O substituting for N (site 1 of 2) in BN in P-6m2 (1 in 18) was studied in rev-vdW-DF2 (remark: doubtful: the moment doesn't fit the electron count, so bands are partly filled on this k-mesh), where its total magnetic moment per cell equals 0.869 μ_B and its maximum local spin moment equals 0.068 μ_B.
Within DFT (PBEsol), B at the C position in SiCO4 in C2221 (1 in 4) is found to have a total magnetic moment per cell of 0.968 μ_B and a maximum local spin moment of 0.106 μ_B.
Ru at the Nb position in R-niobium pentoxide (12.5% Ru) was studied in vdW-DF-cx, where its total magnetic moment per cell equals 2.999 μ_B and its maximum local spin moment equals 1.633 μ_B.
Within optB88-vdW, a neutral B interstitial in BaB2S4 in Cc (28-atom cell) is found to have a total magnetic moment per cell of 1 μ_B and a maximum local spin moment of 0.529 μ_B.
Within DFT (PBEsol), C at the N position (next to 3 Ga and 3 In) in GaAlInN3 in P3m1 (16.7% C) (remark: doubtful) is found to have a total magnetic moment per cell of 0.210 μ_B and a maximum local spin moment of 0.086 μ_B.
W at the Hf position in HfCoSi in F-43m (1 in 8) was studied in DFT (PBEsol), where its total magnetic moment per cell equals 0.040 μ_B and its maximum local spin moment equals 0.003 μ_B.
V substituting for Hf (site 3 of 3) in Hf3Zr3N4O6 in Cm (16.7% V) was studied in DFT (PBE), where its total magnetic moment per cell equals 1 μ_B and its maximum local spin moment equals 0.795 μ_B.
Ni at the Mn position in Mg3MnO4 in C2/m (1 in 6) was studied in PBE+U, where its total magnetic moment per cell equals 3 μ_B and its maximum local spin moment equals 4.606 μ_B.
Cl at the Se position (next to 1 Bi and 2 Sb) in a sheet of BiSbSe2Te (1 in 8) was studied in DFT (PBEsol) (remark: doubtful), where its total magnetic moment per cell equals 0.491 μ_B and its maximum local spin moment equals 0.023 μ_B.
Within DFT-LDA, a neutral Ga vacancy (site 1 of 5) in Ga5AlSb6 in P3m1 (36-atom cell) (remark: doubtful) is found to have a total magnetic moment per cell of 1 μ_B.
C at the N position (site 5 of 6) in YSc3Al2N6 in P3m1 (5.56% C) was studied in TPSS (remark: doubtful), where its total magnetic moment per cell equals 0.125 μ_B and its maximum local spin moment equals 0.025 μ_B.
A neutral Al vacancy defect (site 2 of 2) in ordered In0.5Al0.5As in Ima2 (32-atom cell) was studied in PBE+D3(BJ) (remark: doubtful), where its total magnetic moment per cell equals 0.399 μ_B and its maximum local spin moment equals 0.054 μ_B.